glassy HfF₄, ligand transfer F* + SnCl4 → Cl* + SnFCl3, which hands Cl to a top Hf atom (originally bonded to 6 F), 1.39 nm² cell | r2SCAN+rVV10 (remark: one site of one small amorphous model) | equilibrium length of the newly formed Cl-Hf bond in the optimized product structure 2.32 Å